Calculated properties

r2SCAN run on SrInAlTe4 (I222) finished: magnetization M = 0.0 μ_B/atom
r2SCAN run on TmFe3Si2 (Pmmn) (remark: 4f moments left out) finished: magnetization M = 0.9 μ_B/atom
r2SCAN run on SmPd2Ge2 (I4/mmm) (remark: 4f moments left out) finished: magnetization M = 0.0 μ_B/atom
PBEsol run on Sr3MgZr4(AsO4)8 (Cm) finished: magnetization M = 0.0 μ_B/atom
PBEsol run on Nb4GaB (P4/mcc) finished: magnetization M = 0.0 μ_B/atom
r2SCAN run on CoNiSi (Pnma) (remark: the magnetic order is undecided) finished: magnetization M = 0.0 μ_B/atom
r2SCAN run on Hf15AuC8N8 (P1) finished: magnetization M = 0.0 μ_B/atom
HSE06 run on Ti3SnO8 (P2) finished: magnetization M = 0.0 μ_B/atom
r2SCAN run on La28Pd11As (Cm) (remark: the magnetic order is undecided) finished: magnetization M = 0.0 μ_B/atom
r²SCAN+rVV10 run on TlScTiO4 (P4/nmm) finished: magnetization M = 0.0 μ_B/atom
HSE06+D3 run on Cu3NbSe2S2 (Cmm2) finished: magnetization M = 0.0 μ_B/atom
r²SCAN+rVV10 run on In2Ta2NbS6 (P-62m) finished: magnetization M = 0.0 μ_B/atom